low-density a-InGaZnO4 containing one V_O, ρ = 5.24 g cm⁻³ (EF at the CBM, referenced to ½O2) was studied in HISS (remark: a learned potential made the glass; not checked against measurements), where its standard deviation over samples of the lowest formation energy plus long-range migration barrier, charge +2 equals 0.30 eV.